We ran PET-OMat-S (machine-learned potential) on Rb3ScAl2Sb3H3 (R3) and found that its average volume per atom is 29.3 Å3/atom. When Mg2SnGeAs3P (P1) is calculated with r²SCAN, the average volume per atom is 25.5 Å3/atom. We ran r²SCAN on SnSi3C6 (Cm) (at 10 GPa) and found that its average volume per atom is 9.9 Å3/atom. When BaPdSi3 (No. 42) is calculated with HSE06, the average volume per atom is 19.7 Å3/atom.